At the hybrid DFT (HSE06) level, NaLuTe2 (sodium lutetium telluride) [P6_3/mmc] shows a volume of 31.4 Å³/atom.

According to PET-OMat-S (machine-learned potential), stannite-type Cu2CdSnTe4 has a volume of 31.1 Å³/atom.

At the optPBE-vdW level, Hf2NbGa [Cmcm] (on the lattice of Hf2NbAl) shows a calculated band gap of 0.00 eV.

At the DFT (r2SCAN) level, intermetallic Ti3Co4Ag [R-3m] shows a bulk modulus of 192 GPa.

At the rev-vdW-DF2 level, ordered MnSn0.5Ge0.5 [I4mm] (biaxially strained by +1% in the (001) plane) shows a density of states within about 0.2 eV of the Fermi level of 0.725 states/eV per atom and a mean Fermi velocity of 1.332 10⁵ m/s.

At the MACE-MPA-0 (machine-learned potential) level, MgHfNbC (magnesium hafnium niobium carbide) [P2/m] shows a bulk modulus of 106 GPa.

According to DFT (r2SCAN), wurtzstannite Cu2ZnGeS4 (uniaxial strain ∥ [010]: -0.8%) has an electron effective mass of 0.19 m_e.

At the SevenNet-l3i5 (machine-learned potential) level, ordered Hf0.5Ti0.5Br3 [Fm-3m] (remark: not the ground state) shows a volume of 36.3 Å³/atom.